- bare Cu2O(111), surface Cu atom (bonded to H and O; 1.1 Å below the adsorbate-free surface's top heavy atom; one of 3 alike) beside reacted trisilylamine (split into H8NSi3 (on Cu and O) and H (on Cu)), coverage 0.81 per nm²: r2SCAN ΔSCF on r2SCAN+rVV10 geometries (remark: its lab check passed, but had no case like this; another termination may be more stable; the surface is metastable, as it has a lower form; other products may be lower; less sure for a transition metal in a compound) ΔEB(Cu 2p3/2) relative to the substrate line 0.63 eV, Cu 2p3/2 CLS in the initial-state approximation, relative to the substrate peak 0.48 eV, screening component of the substrate-referenced copper 2p3/2 binding-energy shift 0.15 eV